First-principles data

formula, symmetry, case, functional, remark, result
hexagonal RbCdCO₃H, "P-6m2, #187", -, DFT-PBEsol, without LO-TO splitting, highest-frequency Γ mode without LO–TO splitting 1435 cm⁻¹
rhombohedral VGaSe₂, "R-3m, #166", -, DFT-r2SCAN, -, formation energy from the elements -0.48 eV atom⁻¹
trigonal BaCaAg₂As₂, "P-3m1, #164", -, DFT-HSE06, doubtful: it includes the strain energy of another functional's geometry, formation energy from the elements -0.89 eV atom⁻¹
orthorhombic Sc₃S₄, "Cmmm, #65", -, DFT (LDA), -, density of states within about 0.2 eV of the Fermi energy 0.241 states/eV per atom; G_H 60.11 GPa; polycrystalline Young's modulus (Hill) 147.0 GPa; Poisson's ratio (Voigt–Reuss–Hill average) 0.223; longitudinal wave velocity of the polycrystalline aggregate 7.074 km/s; v_t (polycrystal) 4.225 km/s
Sr4RhAg3, R-3m, -, DFT-r2SCAN, -, mass density 5.804 g cm⁻³; mean NN distance 3.200 angstrom; lattice parameter a 5.406 angstrom; unit-cell parameter c 26.35 angstrom; Sr-site bond length averaged over the 14 nearest neighbours 3.528 angstrom
Na2AgP, Cmcm, -, DFT-PBEsol, -, lattice parameter a 8.637 angstrom; length of lattice vector b 7.070 angstrom; unit-cell parameter c 5.548 angstrom; mass density 3.624 g cm⁻³; mean NN distance 2.688 angstrom
orthorhombic Li₂CdGeSe₂Te₂, "Fmm2, #42", -, DFT-r2SCAN, -, volume 27.7 A^3/atom
orthorhombic LaY₂RhPd₂Al₃, "Amm2, #38", uniaxial strain ∥ [001]: +1.5%, PET-OMat-S (machine-learned potential), -, volume 20.7 A^3/atom
cubic La₃Pt₃Bi₄, "I-43d, #220", +2% (001) biaxial strain, DFT-r2SCAN, -, volume 27.3 A^3/atom
cubic Ir₂HgGa, "Fm-3m, #225", -, vdW-DF-cx, -, volume 15.7 A^3/atom
tetragonal Zn₂SnSe₄, "I-4, #82", -, DFT-HSE06, -, computed E_gap 1.77 eV
rhombohedral HgSiCl₆, "R-3, #148", -, DFT-PBEsol, -, formation energy from the elements -0.88 eV atom⁻¹
tetragonal TiNi₂Pt, "P4/mmm, #123", +3% (001) biaxial strain, EAM (force field), doubtful: it relaxed to a cell whose proportions differ from the given one's by over 8%, strain energy 5.252 meV per atom; avg. in-plane stress (+ = tension) 1.865 GPa
monoclinic ZnCdGe₂P₂As₂, "C2, #5", +3% [010]/[100] shear strain, DFT-HSE06, -, computed E_gap 1.20 eV
trigonal Te, "P3₁21, #152", +3.6% [11-20]/[1-100] shear strain, DFT-r2SCAN, -, strain energy 1.121 meV per atom; shearing stress (τ) 0.271 GPa
tetragonal TiNbGa₂As₂, "P4mm, #99", fixed TiNbSi₂As₂ cell, revTPSS, -, density of states within about 0.2 eV of the Fermi energy 0.447 states/eV per atom